Computed values

Ge3Si in P3m1, (0001) biaxial strain, ε = -1% | Tersoff (force field) | strain energy Es 2.687 meV atom⁻¹ | average in-plane stress (tensile positive) -1.992 GPa
HfAgGa2 in P4/mmm | DFT (r2SCAN) | volume 17 Å3/atom
LaNaOTe in P4/nmm, on the lattice of LaNaOSe | BEEF-vdW | theoretical smallest valence-to-conduction band gap at the same k-point 2.632 eV
BSi2As in I-42d | B3PW91 | volume 16 Å3/atom
Ba3SrAg4Se6 in Cm, -1.5% biaxial strain in the (100) plane | PET-OMat-S (machine-learned potential) | volume 28 Å3/atom
Mo2S2SeTe in Cm | HSE06+D3(BJ) | volume 19 Å3/atom
chalcopyrite ZnGeN2 | PBEsol on HSE06 bands with spin–orbit coupling | μh (⊥ c, 300 K) 78.14 cm²/Vs | hole mobility along the c axis at 300 K 132.2 cm²/Vs | mean mobility of holes parallel to the strained plane at 300 K 78.14 cm²/Vs | hole mobility μh normal to the plane of strain at 300 K 132.2 cm²/Vs
YAlSi2O7 in C2 | DFT (r2SCAN) | lowest zone-center optical phonon frequency (negative if imaginary) 111.0 cm⁻¹ | average electronic part of the relative permittivity 3.078 | long-wavelength refractive index n∞ averaged over polarisation directions 1.754
LaW2SiGeC in P4mm | DFT-PBEsol | volume 16 Å3/atom
Cd2SnPbPBi3 in P1, constrained to the Cd2SnPbPSb3 lattice | DFT-PBEsol (remark: doubtful: the cells may differ in a second way, such as a distortion that only some of them made, so their differences needn't come from the stated change) | near-Fermi-level density of states (DOS, window half-width ≈ 0.2 eV) 0.173 states/eV per atom
Ti2VSi3 in Amm2, 12 GPa | DFT (r2SCAN) | maximum first-shell bond length around titanium 2.819 Å | volume strain εV -6.496 %
Y3SbSe2 in Immm | hybrid DFT (HSE06) | E_form -1.8 eV per atom
SrNi2Si2N in I4/mmm, +2% strain applied along the [100] axis | DFT (LDA) | volume 14 Å3/atom
GeSi5 in Imm2 | DFT (r2SCAN) | lowest zone-center optical phonon frequency (negative if imaginary) 125.3 cm⁻¹ | lattice thermal conductivity (κxx + κyy + κzz)/3 at 300 K 64.50 W/m-K | average lattice thermal conductivity of the isotopically pure crystal at 300 K 71.51 W/m-K
NaBe4As3 in R-3m | DFT (r2SCAN) | lattice thermal conductivity (κxx + κyy + κzz)/3 at 300 K 4.936 W/m-K | κL (⊥ c, 300 K) 6.422 W/m-K | lattice thermal conductivity κL along c at 300 K 1.963 W/m-K | average lattice thermal conductivity of the isotopically pure crystal at 300 K 4.936 W/m-K
YBr3 in R-3 | BEEF-vdW | volume 38 Å3/atom
SrPbCu2O2S2 in P3m1 | r2SCAN+rVV10 | unit-cell edge length a 3.794 Å | length of lattice vector c 11.54 Å | mass density 5.983 g/cm³ | average nearest-neighbour interatomic distance 2.121 Å
Mn5NiSn2N2 in I4/mmm | WC (remark: doubtful: it includes the strain energy of another functional's geometry) | E_form -0.2 eV per atom
VIr2Zn in P4/mmm, (001) biaxial strain, ε = +1% | OFR2 | theoretical Eg 0.0 eV
Mg5O2Te3 in I-4m2 | DFT (LDA) | theoretical Eg 1.0 eV
Cs2Na2SeTe in P4mm | DFT-PBEsol | lowest zone-center optical phonon frequency (negative if imaginary) 44.25 cm⁻¹ | average electronic part of the relative permittivity 4.380 | lattice thermal conductivity (κxx + κyy + κzz)/3 at 300 K 0.820 W/m-K | κL (⊥ c, 300 K) 0.934 W/m-K | lattice thermal conductivity κL along c at 300 K 0.591 W/m-K | average lattice thermal conductivity of the isotopically pure crystal at 300 K 0.821 W/m-K
BeCd2Te3 in Cmc21 | B1WC | theoretical Eg 2.2 eV
Cu2TeI6 in R-3 | r2SCAN+D3(BJ) (remark: doubtful) | electron band mass 0.49 m_e
Sr4PBiO in I4mm | DFT-PBEsol | lowest zone-center optical phonon frequency (negative if imaginary) 55.67 cm⁻¹
Rh2Ni2Mg3In in Fmmm | MACE-MPA-0 (machine-learned potential) | volume 15 Å3/atom
BaCu2 in P6/mmm, constrained to the BaAu2 lattice | DFT-PBEsol (remark: without LO-TO splitting) | top zone-centre optical mode 109 cm⁻¹
Si2N2O in Cmc21, (100) biaxial strain, ε = -1.6% | G0W0+BSE | n at 589 nm including e–h interaction 1.856; vs observed: unstrained Si2N2O (sinoite, Cmc21): refractive index = 1.85 (at 589 nm, greatest principal value)
Ca2PdInN in P4/mmm | hybrid DFT (HSE06) | C33 126.7 GPa | C44 45.40 GPa | Voigt-Reuss-Hill Poisson ratio ν_VRH 0.259 | longitudinal acoustic velocity (polycrystalline average) 4.862 km/s | polycrystalline transverse sound velocity 2.772 km/s | elastic Debye temperature θD 338.2 K
GaAlIn3BAs6 in Cm | PET-OMat-S+D3(BJ) (machine-learned potential) | longitudinal acoustic velocity (polycrystalline average) 4.550 km/s | polycrystalline transverse sound velocity 2.491 km/s | elastic Debye temperature θD 287.8 K
La3InS in Pm-3m | DFT (LDA) | near-Fermi-level density of states (DOS, window half-width ≈ 0.2 eV) 0.634 states/eV per atom | G_VRH 28.25 GPa | Young's modulus (Voigt–Reuss–Hill average) 73.30 GPa | C11 152.4 GPa | C12 14.23 GPa | C44 13.96 GPa
Zr4WCr in P4/mmm, constrained to the Ta4WCr lattice | DFT (r2SCAN) | near-Fermi-level density of states (DOS, window half-width ≈ 0.2 eV) 1.128 states/eV per atom | spin polarization near EF -10.73 % | maximum local spin moment 1.565 μB
Na2InYIBr5 in P1 | DFT (r2SCAN) | lowest zone-center optical phonon frequency (negative if imaginary) 35.30 cm⁻¹ | average electronic part of the relative permittivity 3.499 | long-wavelength refractive index n∞ averaged over polarisation directions 1.871